First-principles data

* cuprite (Cu<sub>2</sub>O), (311) slab, film thickness 6.4 Å: PBEsol valence band maximum below the vacuum level 4.83 eV [lab value: Cu2O (Pn-3m): ionisation energy = 5.4 eV]
* (110)-oriented Ba<sub>3</sub>ZnN<sub>2</sub>O surface (P4/mmm, no. 123), film thickness 5.7 Å: HISS valence band maximum below the vacuum level 2.80 eV